DFT results

0.5 ML O(3-fold hollow)/Mo(110)-(2×1), I atom (bonded to C, and to 2 Mo of the surface) of intact adsorbed EtI, coverage = 0.89/nm2 by r²SCAN+rVV10 → bond length I-C 2.20 Å, shortest bond length I-Mo (to the surface) 2.95 Å, longest bond length I-Mo (to the surface) 3.19 Å, height above the adsorbate-free surface's top heavy atom 1.7 Å